r²SCAN+rVV10 shifted to the HSE06 gap gives C15H15BF4N2 (P21) a static refractive index n(0) of 1.80, an ε∞ of 3.23, a n(589 nm) of 1.87, a double refraction at long wavelengths of 0.256, a birefringence Δn at 589 nm of 0.310 and a Vd of 13. DFT-HSE06 gives NaAcPo2 (R-3m) a computed minimum direct band gap of 2.29 eV, a computed band gap in the presence of spin-orbit coupling of 1.18 eV and a computed SOC-corrected minimum direct gap of 1.54 eV. DFT-r2SCAN gives LaRh2GeSb (P4/nmm) a colour parameter L* of 71, an a* (CIELAB colour) of 5, a CIE 1976 b* coordinate of -2 and a CIELAB chroma of 6. DFT-r2SCAN predicts that Ca3CuAg (P21/m) has a ħω_p (intraband, unscreened) of 3.53 eV, a lowest of the three principal unscreened plasma energies of 3.20 eV, a ħω of the lowest plasmon of 9.10 eV, a −Re(ε)/Im(ε) at a wavelength of 633 nm of 1.6, a solar-weighted absorptance of an optically thick sample of 28 % and a luminous transmittance T_lum for a 10 nm thin film of 51 %. r²SCAN+rVV10 gives C10H9BrO5 (P-1) a m*_DOS (electrons) of 3.5 mₑ, an effective density of states for electrons at room temperature of 1.7e+20 per cm³, a spacing of the two lowest CBs of 0.23 eV, an effective mass of a hole (m*h) of 7.2 mₑ, a valence band DOS mass of 6.0 mₑ and a Nv at room temperature of 3.7e+20 per cm³. r²SCAN+rVV10 gives C11H15BO3 (P-1) a computed minimum direct band gap of 3.27 eV. DFT-r2SCAN predicts that La3Ir4Zn4 (Immm) has a first-neighbor distance r(Ir–Ir) of 2.60 Å, a shortest Ir–Zn bond length of 2.60 Å and a shortest La–Ir bond length of 3.03 Å. r²SCAN + SOC gives ordered K1.5Li0.5MoO4 (P-3m1) a spin splitting ΔEVB of 0.00 meV, a linear spin-splitting coefficient for holes of 0.00 eV Å, a conduction-band spin splitting of 0.00 meV and a spin-splitting strength α in the conduction band of 0.00 eV Å. r²SCAN+U predicts that K2PuBr2Cl4 (C2/m) has an energy above hull (E_hull) of 20 meV atom⁻¹ and a mass density of 3.51 g cm⁻³. DFT-r2SCAN gives Sc2Co3Pt (R-3m) a width of the hyperbolic region of 0.00 eV and an avg. Im ε_inter for λ from 800 to 2500 nm of 45. r²SCAN+rVV10 shifted to the HSE06 gap predicts that needle-like strontium hafnium selenide has an a-axis refractive index at 589 nm of 3.85, a refractive index at 589 nm for light polarized along b of 3.71 and a c-axis refractive index at 589 nm of 3.69. DFT-r2SCAN predicts that ZnGa2TeS3 (P1) has an average net Bader charge per Zn atom of 0.87 e, an average net Bader charge per Ga atom of 1.16 e, an average net Bader charge per Te atom of -0.44 e and an average net Bader charge per S atom of -0.92 e.